| crystal | system | functional | remark | result |
|---|---|---|---|---|
| the reaction MoCl5* → MoCl4* + Cl* on Si-terminated Mo3Si(110) | - | harmonic transition-state theory on RPBE//rev-vdW-DF2 | the saddle has no imaginary mode on a rigid slab; it probably has a faster way to split | log10 of the forward rate constant in s⁻¹ at 200 °C 10.0; log10 of the forward rate constant in s⁻¹ at 300 °C 10.5; log10 of the forward rate constant in s⁻¹ at 400 °C 10.8; log10(k_rev/s⁻¹) at 300 °C, per site at unit coverages 7.4; log₁₀ of the surface reaction probability per collision from the gas phase at 300 °C 0.0 |
| a-InGaO (In:Ga = 3:1) | O atom (neighbours Ga at 1.82 Å (which has 4 O), In at 2.08 Å (5 O), In at 2.13 Å (5 O); 2.39 Å from the defect) at an O vacancy (charge +2; the missing O was bonded to 4 In; nearest metals In at 2.4 Å, In at 2.5 Å, In at 2.6 Å, In at 3.1 Å and In at 3.2 Å) | LAK with a full core hole on r2SCAN geometries | such values missed their lab check; a learned potential made the glass; includes a lasting rearrangement of the glass | change in oxygen K-edge X-ray absorption onset energy from that of the same atom without the defect -0.26 eV; centre-of-gravity shift of the O K-edge absorption spectrum with respect to the same atom in the defect-free cell -0.33 eV |
| α-cristobalite SiO2(101) with 4.9 single silanols per nm² | reaction O-Mo(NMe2)3* + H2O → O-Mo(NMe2)2(OH)* + HNMe2 (co-reactant's ligand exchange; following O-H* + Mo(NMe2)4 → O-Mo(NMe2)3* + HNMe2; the grafted Mo is bonded to one O of the surface), 1.63 nm² cell | RPBE//r2SCAN+rVV10 | not checked against measurements | precursor-state adsorption energy before reaction (negative = bound) -0.21 eV; reaction energy from separated reactants to separated products -0.11 eV |
| the gas-phase dissociative ionization e⁻ + CuCp(N2) → CuCp⁺ + N2 + 2 e⁻ | - | ωB97M-V//ωB97X-D3(BJ) | not checked against measurements | E_th (thermochemical, 0 K) 8.44 eV |